- Co3NiPt4 (P4mm): DFT (r2SCAN) shear modulus 95 GPa, Young's modulus 252 GPa
- Pb2Te3 (C2/c): r²SCAN+rVV10 magnetic moment 0.0 Bohr magnetons per atom